Calculated properties

Formula, Space group, Case, Functional, Remark, Substitution energy E_sub [eV]
AgAl5, P-3m1, "Si_Al center (site 1 of 3), 1 out of 20", DFT-LDA, -, 0.40
Mg6SiO8, Fm-3m, "Al_Mg center, 1 out of 12", DFT-LDA, doubtful: it includes the strain energy of another functional's geometry, 3.06
half-Heusler TiPtGe, F-43m, "Br substituting for Ge, 1 in 8", SCAN+rVV10, doubtful: it includes the strain energy of another functional's geometry, 4.41
inverse Heusler Fe2CoGe, -, "Mo_Co center, 1 out of 8", PET-OMat-S (machine-learned potential), -, 1.16
MgCd2Zn2O5, Cm, "Fe_Zn center (site 2 of 2), 1 out of 6", WC, doubtful: it includes the strain energy of another functional's geometry, 0.83
Ti2Ir3Rh3, P-6m2, "Ta_Ti center (site 2 of 2), 1 out of 6", BLYP, doubtful: it includes the strain energy of another functional's geometry, 0.23
PbO2, Pnma, "Pt substituting for Pb, 1 in 8", DFT (PBEsol), -, 0.83
ZnIr2Te4, I41/amd, "In_Zn center, 1 out of 4", hybrid DFT (HSE06), doubtful: it includes the strain energy of another functional's geometry, 0.98
beta-PdCu, -, "Na_Cu center, 1 out of 16", r²SCAN+SOC, doubtful: it includes the strain energy of another functional's geometry, 0.57
Sc4Ir2PdZn, R-3m, "Ga_Zn center, 1 out of 4", BEEF-vdW, doubtful: it includes the strain energy of another functional's geometry, -0.20
Ba2Mg2Ga, P-1, "Cd_Ga center, 1 out of 6", hybrid DFT (HSE06), -, 0.29
Cu3AsS2Se2, Fmm2, "P substituting for As, 1 in 4", r²SCAN+D3(BJ), -, -0.32
H2InAsO5, P-1, "Zn_In center, 1 out of 4", hybrid DFT (HSE06), -, 2.88
Ga8P3As3Sb2, Amm2, "Cd_Ga center (next to 4 As), 1 out of 16", DFT (PBEsol), -, 0.74
CrRh3, P-6m2, "Ni substituting for Rh (next to 3 Cr and 9 Rh), 1 in 27", DFT (r2SCAN), -, 0.43
A15 V3Ir, Pm-3n, "Pb substituting for V, 1 in 24", r²SCAN+SOC, -, 2.92
Hf3Rh2In3, P-62m, "Pt_Rh center, 1 out of 6", vdW-DF-cx, doubtful: it includes the strain energy of another functional's geometry, -0.35
BaYBSe4, P21/m, "Sr_Ba center, 1 out of 8", DFT (PBEsol), -, 0.38
alpha-SnO, P4/nmm, "Br substituting for O, 1 in 16", MACE-MPA-0 (machine-learned potential), doubtful: it includes the strain energy of another functional's geometry, 2.81
Sc5SbSe4, C2/m, "S_Se center (site 1 of 2), 1 out of 12", MACE-MPA-0 (machine-learned potential), -, -0.48
CaPt2O4, P42/mmc, "Sb_Pt center, 1 out of 8", r²SCAN+rVV10, -, -2.22
Ta2NbMo5, I4/mmm, "Sc_Nb center, 1 out of 4", DFT (r2SCAN), -, 1.18
Ag5InSn, C2/c, "Al_In center, 1 out of 4", hybrid DFT (HSE06), -, 0.06
Hf5AlSn2, C2/c, "Ta substituting for Hf (15-fold site), 1 in 20", DFT (PBEsol), -, 0.58